DFT results

Crystal & Symmetry & Case & Functional & Result \\
\hline
Hf-Co-Rh-Bi compound Hf$_3$CoRh$_2$Bi$_3$ & Imm2 & - & r2SCAN with the gap of HSE06, with independent particles & extinction coefficient k of the film at 365 nm 2.69; refractive index n of the film at 365 nm 4.14 \\
MgZn2-type ScTc$_2$ & - & - & r²SCAN & G-modulus 34 GPa; modulus of elasticity in tension 95 GPa \\
Ra-Hg-Sn compound Ra$_2$HgSn & Amm2 & - & r²SCAN & MFP below which phonons contribute 50% of κ$_{lat}$ at 300 K (r²SCAN, BTE) 14.8 nm; four-phonon contribution to the total scattering rate of heat-carrying phonons at 300 K (BTE, r2SCAN) 13.3 % \\
B3 MgTe & - & - & r2SCAN+rVV10 with the gap of HSE06, with independent particles & extinction coefficient k of the film at 248 nm 1.52; refractive index n of the film at 248 nm 3.78 \\
BeSnP2 & I-42d & - & r²SCAN & magnetic moment per atom 0.00 Bohr magnetons per atom \\
lithium magnesium platinum telluride Li$_3$MgPt$_4$Te$_4$ & P$\bar{4}$3m & - & r2SCAN+rVV10 & width of the hyperbolic energy window 0.00 eV; CIELAB chroma 8; lightness index L* 57; redness (a*) 4; CIELAB b* 7; plasma energy (minimum over polarisation directions) 4.96 eV \\
Ga2TeS4 & I4/m & temperature: 300 & Boltzmann equation in r2SCAN+rVV10 & direction-averaged lattice thermal conductivity κ$_L$ at 300 K from dispersion-corrected r2SCAN 6.5 W/m·K; worst-direction phonon thermal conductivity k$_{ph}$ at 300 K (Boltzmann transport, r2SCAN) 5.61 W/m·K; r2SCAN Boltzmann-transport lattice thermal conductivity anisotropy (highest/lowest direction) at 300 K 1.46; ⟨Γ/ω⟩ (phonon BTE, r2SCAN, 300 K) 1.70 %; ratio of coherence conductivity κ$_c$ to total lattice thermal conductivity κ$_L$ at 300 K (BTE with the r2SCAN functional) 1.85 % \\
strontium hafnium arsenide SrHfAs$_2$ & R$\bar{3}$m & (10$\bar{1}$4) facet & r2SCAN+rVV10 & surface energy σ 0.74 J/m² \\
Au2Hg & Immm & - & r2SCAN+rVV10 & volume 18.4 Å³/atom \\
Zr-Co-In compound ZrCoIn & P$\bar{6}$2m & - & r²SCAN & volume 17.7 Å³/atom \\
copper rhodium oxide CuRhO$_2$ & P6$_3$/mmc & temperature: 300, grain: 1000 & Boltzmann equation in PET-MAD, on a structure that the potential relaxed and DFT didn't & Tr(κ$_L$)/3 at 300 K (BTE, ML interatomic potential) 62.98 W/m·K; BTE-calculated κ$_{latt}$ in the direction of easiest heat flow at 300 K (ML interatomic potential) 66.99 W/m·K; smallest principal value of the MLIP-based BTE lattice thermal conductivity tensor at 300 K 54.97 W/m·K; ratio of κ$_L$ along the most conductive direction to that along the least conductive at 300 K (Boltzmann transport, ML interatomic potential) 1.22; average isotopically pure lattice thermal conductivity at 300 K (BTE, machine-learning potential) 64.70 W/m·K; MLIP-BTE average phonon linewidth normalized by frequency at 300 K 1.10 % \\
Li-Pt-Al compound LiPt$_2$Al$_4$ & R$\bar{3}$m & - & r²SCAN & transparency bandwidth above the lowest plasmon energy 0.00 eV; width of the hyperbolic energy window 0.00 eV; CIELAB chroma 62; lightness index L* 90; redness (a*) -11; CIELAB b* 61 \\